Calculated properties

tetragonal Co₂YSi₂ (I4/mmm, no. 139) by r2SCAN -> plasma frequency along the a axis 3.5 eV, ħω_p,c 5.1 eV
hexagonal Zr₂HfB₆ (P6/mmm, no. 191) by PBEsol with spin–orbit coupling -> plasma frequency along the a axis 4.5 eV, ħω_p,c 4.3 eV
orthorhombic AgPd₂Ca₂ (Immm, no. 71) by r2SCAN -> plasma frequency along the a axis 4.9 eV, plasma energy ħω_p in the b direction 5.2 eV, ħω_p,c 4.2 eV
γ′-PdFe₃N by PBEsol -> majority-spin plasma energy 3.2 eV, Fermi-level DOS of majority-spin electrons 0.17 per eV per atom, majority-spin electron–phonon coupling constant λ 0.51, electron–phonon transport coupling constant λ_tr for majority-spin carriers 0.53, ω_p for minority-spin electrons 2.5 eV, minority-spin density of states at the Fermi level 0.55 per eV per atom
L11 CuPt (R3̄m, no. 166) by r2SCAN -> plasma frequency along the a axis 8.0 eV, ħω_p,c 5.0 eV
tetragonal CuLaSb₂ (P4/nmm, no. 129) by PBEsol with spin–orbit coupling -> free-carrier plasma frequency 4.5 eV, rms electron speed at E_F 0.77 ×10⁶ m/s, logarithmic moment ω_ln of the Eliashberg function 9.6 meV, ħω̄_2 12 meV, λ⟨ω²⟩ 54 meV², median phonon energy weighted by α²F(ω)/ω 12 meV
SnTi₃C₂ MAX phase by r2SCAN -> free-carrier plasma frequency 4.0 eV, rms electron speed at E_F 0.48 ×10⁶ m/s, logarithmic moment ω_ln of the Eliashberg function 34 meV, ħω̄_2 44 meV, λ⟨ω²⟩ 490 meV², median phonon energy weighted by α²F(ω)/ω 34 meV
SrNi2Si (Pmmn) by r2SCAN -> plasma frequency along the a axis 4.9 eV, plasma energy ħω_p in the b direction 4.9 eV, ħω_p,c 1.1 eV
Ta5Mo4Mn (P4/mmm) by r2SCAN -> free-carrier plasma frequency 6.7 eV, rms electron speed at E_F 0.77 ×10⁶ m/s, logarithmic moment ω_ln of the Eliashberg function 19 meV, ħω̄_2 22 meV, λ⟨ω²⟩ 110 meV², median phonon energy weighted by α²F(ω)/ω 21 meV
YNi2GaSi (P4/nmm) by r2SCAN -> free-carrier plasma frequency 4.8 eV, rms electron speed at E_F 0.49 ×10⁶ m/s, D(E_F) including both spins 0.58 per eV per atom, λ_e-ph 0.43, transport EPC parameter 0.46, phonon energy at 50% of the integrated transport EPC strength λ_tr 16 meV
tetragonal RhThSi₃ (I4mm, no. 107) by PBEsol with spin–orbit coupling -> free-carrier plasma frequency 3.9 eV, rms electron speed at E_F 0.54 ×10⁶ m/s, D(E_F) including both spins 0.33 per eV per atom, λ_e-ph 0.37, transport EPC parameter 0.37, phonon energy at 50% of the integrated transport EPC strength λ_tr 18 meV
tetragonal Al₃Ru₄B₂ (P4/mmm, no. 123) by r2SCAN -> free-carrier plasma frequency 3.4 eV, rms electron speed at E_F 0.46 ×10⁶ m/s, D(E_F) including both spins 0.24 per eV per atom, λ_e-ph 0.30, transport EPC parameter 0.23, phonon energy at 50% of the integrated transport EPC strength λ_tr 21 meV
orthorhombic Nb₁₄Ba₄O₂₃ (Cmmm, no. 65) by PBEsol -> free-carrier plasma frequency 2.2 eV, rms electron speed at E_F 0.37 ×10⁶ m/s, D(E_F) including both spins 0.17 per eV per atom, λ_e-ph 0.33, transport EPC parameter 0.33, phonon energy at 50% of the integrated transport EPC strength λ_tr 27 meV
LiTbCu2P2 (P-3m1) by r2SCAN -> free-carrier plasma frequency 2.0 eV, rms electron speed at E_F 0.64 ×10⁶ m/s, D(E_F) including both spins 0.05 per eV per atom, λ_e-ph 0.12, transport EPC parameter 0.13, phonon energy at 50% of the integrated transport EPC strength λ_tr 15 meV
rhombohedral Al₇Mg₆ (R3̄m, no. 166) by r2SCAN -> plasma frequency along the a axis 7.1 eV, ħω_p,c 5.3 eV
epsilon-dititanium nitride by r2SCAN -> free-carrier plasma frequency 3.9 eV, rms electron speed at E_F 0.40 ×10⁶ m/s, D(E_F) including both spins 0.45 per eV per atom, λ_e-ph 0.36, transport EPC parameter 0.37, phonon energy at 50% of the integrated transport EPC strength λ_tr 32 meV
hexagonal SnZnTb (P6₃/mmc, no. 194) by r2SCAN -> free-carrier plasma frequency 2.3 eV, rms electron speed at E_F 0.56 ×10⁶ m/s, D(E_F) including both spins 0.15 per eV per atom, λ_e-ph 0.13, transport EPC parameter 0.14, phonon energy at 50% of the integrated transport EPC strength λ_tr 13 meV
hexagonal CdCuSm (P6̄2m, no. 189) by r2SCAN -> free-carrier plasma frequency 4.0 eV, rms electron speed at E_F 0.43 ×10⁶ m/s, D(E_F) including both spins 0.70 per eV per atom, λ_e-ph 0.50, transport EPC parameter 0.52, phonon energy at 50% of the integrated transport EPC strength λ_tr 10 meV
AlV₄C₃ MAX phase by r2SCAN -> plasma frequency along the a axis 2.9 eV, ħω_p,c 1.5 eV
trigonal strontium digermanide by r2SCAN -> plasma frequency along the a axis 1.8 eV, ħω_p,c 1.0 eV
FeB-type thorium monosilicide by PBEsol with spin–orbit coupling -> free-carrier plasma frequency 2.5 eV, rms electron speed at E_F 0.28 ×10⁶ m/s, D(E_F) including both spins 0.69 per eV per atom, λ_e-ph 0.44, transport EPC parameter 0.43, phonon energy at 50% of the integrated transport EPC strength λ_tr 12 meV
HfB12 (Fm-3m) by PBEsol with spin–orbit coupling -> free-carrier plasma frequency 6.6 eV, rms electron speed at E_F 1.15 ×10⁶ m/s, logarithmic moment ω_ln of the Eliashberg function 16 meV, ħω̄_2 42 meV, λ⟨ω²⟩ 1200 meV², median phonon energy weighted by α²F(ω)/ω 10 meV
hexagonal Pt₃Pa (P6₃/mmc, no. 194) by PBEsol with spin–orbit coupling -> free-carrier plasma frequency 3.1 eV, rms electron speed at E_F 0.36 ×10⁶ m/s, D(E_F) including both spins 0.50 per eV per atom, λ_e-ph 0.30, transport EPC parameter 0.29, phonon energy at 50% of the integrated transport EPC strength λ_tr 9.8 meV
Hf2Al (I4/mcm) by PBEsol with spin–orbit coupling -> free-carrier plasma frequency 3.5 eV, rms electron speed at E_F 0.32 ×10⁶ m/s, logarithmic moment ω_ln of the Eliashberg function 11 meV, ħω̄_2 16 meV, λ⟨ω²⟩ 140 meV², median phonon energy weighted by α²F(ω)/ω 10 meV